DFT results

As$_{5}$P$_{3}$Zn$_{4}$ in P1, no. 1 by B1WC (remark: doubtful: it includes the strain energy of another functional's geometry) -> mixing energy relative to ZnP$_{2}$ and ZnAs$_{2}$ in the Pna21 structure 18.25 meV/atom